Computed values

Calculations on MgInAlO4 in R3m (+2% uniaxial strain along [0001]) with DFT-HSE06 yield a computed direct gap Eg,dir of 4.461 eV.

Calculations on rock-salt zinc oxide with TPSS yield a computed direct gap Eg,dir of 2.489 eV. In the lab, ZnO (P63mc) shows a band gap of 3.44 eV (0 K, direct).